Calculated properties

1. C8H4Cr2Te8P2 in Cmce: rVV10 (remark: without LO-TO splitting) highest optical phonon frequency at Γ 2337 1/cm